With r2SCAN+U, we obtain for Ba3Mn2RuO9 [R3m, No. 160] an average Bader volume per Ba atom of 22.0 Å3, an average Bader volume per Mn atom of 6.6 Å3, an average Bader volume per Ru atom of 10.4 Å3 and an average Bader volume per O atom of 12.3 Å3.